[transition-state theory on rev-vdW-DF2//r2SCAN+rVV10] bare ruthenium(0001), H2O adsorbed on a full inhibitor layer of octylphosphonic acid (bound by OctPO3H2 → PC8H18O3* + ½ H2; 5.7 per nm²), cell footprint 1.57 nm² (remark: r2SCAN+rVV10 missed its lab check on layers' densities and losses; includes a rearrangement of the surface): Arrhenius activation energy of molecular desorption at 250 °C = 0.86 eV, log10 of the first-order rate constant for molecular desorption in s⁻¹ at 150 °C = 6.7, log10 of the first-order rate constant for molecular desorption in s⁻¹ at 250 °C = 8.7, log10 of the first-order rate constant for molecular desorption in s⁻¹ at 350 °C = 10.0, log10 of the first-order rate constant for molecular desorption in s⁻¹ at 450 °C = 10.9
[r2SCAN+rVV10] non-crystalline HfO2 with 6.7 surface OH groups per square nanometer, reaction Hf(OiPr)4 → Hf(OiPr)3* + OiPr* (Hf(OiPr)4 = tetraisopropoxohafnium), cell footprint 2.39 nm² (remark: one patch of a glass that a learned potential made; other bonds change too; the saddle may be that of another motion): Hf-O distance at the transition state (a bond that the reaction forms, shorter of two) = 2.09 Å, Hf-O distance at the transition state (a bond that the reaction forms, longer of two) = 2.23 Å, Hf–O separation at the saddle point for the bond that breaks = 3.26 Å, minimum possible magnitude of the transition state's imaginary frequency = 69 cm-1
[transition-state theory on HSE06-D3(BJ)//r2SCAN+rVV10] non-crystalline SiO2 with 4.1 surface OH groups per square nanometer, bis(1-dimethylamino-2-propoxo)nickel adsorbed, cell footprint 1.45 nm² (remark: not checked against measurements; one patch of a glass that a learned potential made; the slab has a lower form): Arrhenius activation energy of molecular desorption at 250 °C = 2.00 eV, log10 of the first-order rate constant for molecular desorption in s⁻¹ at 150 °C = -4.7, log10 of the first-order rate constant for molecular desorption in s⁻¹ at 250 °C = -0.1, log10 of the first-order rate constant for molecular desorption in s⁻¹ at 350 °C = 2.9, log10 of the first-order rate constant for molecular desorption in s⁻¹ at 450 °C = 5.1
[r2SCAN+rVV10] TiN (100), bare, reaction RuO4 → RuO3* + O* at a full inhibitor layer of (dimethylamino)dimethyl(octyl)silane (bound by SiMe2(nOct)(NMe2) → SiC12H28N* + ½ H2; 1.1 per nm²), cell footprint 1.78 nm² (remark: not checked against measurements; other bonds change too): ΔE_rxn (separated reactants → adsorbed products) = -9.02 eV
[optB88-vdW//r2SCAN+rVV10] bare W(110), triisobutylaluminium adsorbed on a full inhibitor layer of (dimethylamino)trimethylsilane (bound by SiMe3(NMe2) → SiC5H14N* + ½ H2; 2.0 per nm²), less one molecule per cell,, 1.48 nm² cell (remark: not checked against measurements): energy change on adsorption of the intact molecule (negative if bound) = -1.88 eV